Ga1 Ni5 Pt2 Si2 [No. 127] by DFT (r2SCAN) -> E$_f$ -0.44 eV/atom